DFT results

Q: What does HSE06 give for a (110)-oriented HgAg2GeS2Te2 surface [Fmm2, #42] (slab thickness = 9.0 Å) (remark: doubtful: the cells may differ in a second way, such as a distortion that only some of them made, so their differences needn't come from the stated change)?
A: The ionization energy is 5.57 eV.

Q: What does r2SCAN give for a (100)-oriented MoTa surface [C2/m, #12] (slab thickness = 11.9 Å) (remark: doubtful)?
A: The density of states within about 0.2 eV of the Fermi level is 0.698 states/eV per atom.

Q: What does r2SCAN+rVV10 give for GeBiTe3 [P2_1/m, #11]?
A: The density of states within about 0.2 eV of the Fermi level is 0.485 states/eV per atom.

Q: What does PBEsol give for Fe substituting for Zn (site 1 of 3) in CdZn5Se6 [C222] (1 in 10) (remark: doubtful: it relaxed to a cell whose proportions differ from the given one's by over 8%)?
A: The net spin moment of the cell is 4 μB and the largest spin moment on one atom is 3.198 μB.

Q: What does HSE06 give for Cl substituting for S in NaCNS [Pnma] (1 in 8)?
A: The calculated widest gap near the Fermi level is 2.858 eV, the calculated gap between filled and empty levels is 2.540 eV, the net spin moment of the cell is 1 μB and the largest spin moment on one atom is 0.355 μB.

Task: estimate the rVV10 result for Hf3ScTe8 [C2/m, #12].
Answer: mean spacing of the layers 6.891 Å

Task: estimate the optB88-vdW result for a (110)-oriented Rh5Ir3 surface [P4/mmm, #123] (slab thickness = 7.6 Å).
Answer: work function 5.63 eV

Q: What does PET-MAD-S 1.6 (machine-learned potential) give for Lu4AgLi3Te8 [P-3m1, #164]?
A: The elastic constant C44 is 18.32 GPa, the highest zone-centre vibration of the computed cell is 263.4 cm⁻¹, the energy of mixing from LiLuTe2 and AgLuTe2 in the P-3m1 structure is -1.157 meV/atom, the Poisson's ratio (Hill average) is 0.253, the longitudinal speed of sound in a polycrystal is 3.203 km/s and the transverse speed of sound in a polycrystal is 1.842 km/s.

Q: What does PBEsol give for KVS2O8 [R-3]?
A: The largest spin moment on one atom is 1.619 μB.

Task: estimate the SevenNet-l3i5 (machine-learned potential) result for Ag2BaGeSe3S [Cm, #8].
Answer: energy of formation -0.74 eV/atom

Q: What does HISS give for LiCs2Sb [Cmcm, #63]?
A: The calculated smallest direct gap is 1.661 eV.

Q: What does PET-MAD-S 1.6 (machine-learned potential) give for CuZnAs [P-3m1]?
A: The lowest optical phonon at the zone centre (negative if imaginary) is 27.02 cm⁻¹.

Task: estimate the PBEsol result for V2TaGe6 [C222, #21].
Answer: lowest optical phonon at the zone centre (negative if imaginary) 95.94 cm⁻¹

Q: What does rev-vdW-DF2 give for Sn3PbSe4 [Pm, #6]?
A: The volume is 27.3 Å³/atom.

Task: estimate the PBEsol result for a (101)-oriented Al5Pd4Mn surface [P4/mmm, #123] (slab thickness = 11.8 Å).
Answer: mean distance to the nearest neighbour 2.542 Å, distance between the film's outermost nuclei 11.07 Å and shortest distance between two atoms 2.482 Å

Q: What does r2SCAN give for a (100)-oriented Au3Ge2 surface [P-1, #2] (slab thickness = 9.8 Å) (remark: doubtful: it includes the strain energy of another functional's geometry)?
A: The surface energy is 0.66 J/m2.